First-principles data

compound, symmetry, system, theory, formation energy [eV/atom]
GeBi₂Te₄, #160, "sheet, layer count 1", rev-vdW-DF2, -0.12
CoCuSn₂, #164, -, PET-OMat-S (machine-learned potential), -0.03